First-principles data

## cubic indium phosphide in F-43m, #216, Pd atom occupying an In lattice site
DD-RSH-CAM results
shortest Pd–P bond length, q = -2: 2.36 Å
palladium displacement from the lattice site in the -2 charge state: 0.01 Å